First-principles data

Mg₂Pd₈Se (Immm, No. 71) by r2SCAN => interband ε2 (0.5 eV) 59, interband ε2 (0.75 eV) 49, interband ε2 (1 eV) 41, interband ε2 (1.25 eV) 30, interband ε2 (1.5 eV) 23, interband ε2 (2 eV) 18